[r2SCAN] Ti2CaBaO6 in Amm2: highest polar longitudinal optical phonon frequency = 823 cm⁻¹
[r2SCAN] Cu2BaP2S6 in P-1: highest polar longitudinal optical phonon frequency = 589 cm⁻¹
[r2SCAN] YS2 in P2_1/c: highest polar longitudinal optical phonon frequency = 319 cm⁻¹
[r²SCAN+rVV10 and PBEsol+U] RbFe2Te3 in Cmcm: highest polar longitudinal optical phonon frequency = 255 cm⁻¹